First-principles data

Formula, Space group, System, Functional, Remark, Result, measured
Co1 Ni4, "C2/m, monoclinic", "(001) surface plane, 15.7 Å film", DFT-r2SCAN, -, D(E) averaged from about 0.2 eV below to about 0.2 eV above EF 1.178 states/eV per atom; spin polarization around the Fermi energy -75.94 %; largest atomic spin magnetic moment 1.903 μ_B, -
tetragonal spinel nickel chromite, -, "Cu replacing Ni (Cu_Ni), 1 in 4", DFT-PBEsol, -, cell parameter a 5.818 Å; c lattice constant 8.222 Å; mean distance between the dopant and its 4 nearest neighbours 1.973 Å; relative variation of the volume per atom 0.338 %, -
body-centered tetragonal indium, -, "(101) surface plane, 16.2 Å film", DFT-PBEsol, -, nearest-neighbor distance averaged over all atoms 3.264 Å; film thickness (nucleus to nucleus) 13.50 Å, -
Ge2 Sn1, "P-3m1, trigonal", "(11-20) surface plane, 4.3 Å film, hydrogen-capped", DFT (LDA), doubtful: it includes the strain energy of another functional's geometry, surface energy referenced to the bulk and molecular H2 0.192 J m⁻², -
Sn2PbCdSeTe3, Pmmm, -, DFT-PBEsol, -, calculated band gap Eg 0.0 eV, -
lithium peroxide (LiO), "P-62m, hexagonal", "neutral Li vacancy (V_Li) (site 1 of 2), 36-atom cell, Li-rich", DFT-PBE, doubtful: it includes the strain energy of another functional's geometry, E_f 3.1 eV, -
Ge4 N8 Si1 Sn1, "C2/m, monoclinic", "neutral Si on the Ge site (Si_Ge) (6-fold site), 28-atom cell, from the pure elements", SevenNet-l3i5 (machine-learned potential), -, E_f -2.1 eV, -
Ti2AlN MAX phase, -, "neutral H at an interstitial site (H_i), 32-atom cell, from the pure elements", DFT-PBEsol, doubtful: it includes the strain energy of another functional's geometry, E_f -0.1 eV, -
rutile-type silica, -, "(100) surface plane, 6.3 Å film", HSEsol, -, E_vac − E_VBM 10.1 eV, SiO2 (amorphous): ionisation energy = 9.4 eV
Cu1 O2 Sn1, "P4mm, tetragonal", "ultrathin sheet, 1 layer", DFT-r2SCAN, -, D(E) averaged from about 0.2 eV below to about 0.2 eV above EF 0.224 states/eV per atom, -
wolframite-type zinc tungstate, -, "(001) surface plane, 4.9 Å film", PET-MAD-S 1.6 (machine-learned potential), -, surface energy 0.7 J m⁻², -
Br1 Cl5 Rb2 Te1, "I4mm, tetragonal", -, DFT (LDA), -, volume 28 Å³/atom, -